{"compound": "NbMn2Si", "space_group": "Fm-3m, No. 225", "method": "r2SCAN+rVV10", "formation energy from the elements [eV/atom]": -0.27}
{"compound": "MnCaBa2Se4", "space_group": "P4/mmm, No. 123", "method": "DFT-r2SCAN", "formation energy from the elements [eV/atom]": -1.76}